Formula  Symmetry  Case  Method  Magnetic moment [μB/atom]
tetragonal CoLi2O2Se2Sr2  I4/mmm, no. 139  -  r2SCAN  0.26
TiMn2Se6  P-3m1  at 4 GPa  PBEsol+SOC  0.61